Simulation summary

Calculations on monoclinic LaY5Nb2O14 (C2/m) with SevenNet-0 (machine-learned potential) (remark: doubtful: the cell and its end members may not have kept one structure) yield a La3NbO7–Y3NbO7 mixing energy (Cmcm endmembers as reference) of -14.33 meV per atom.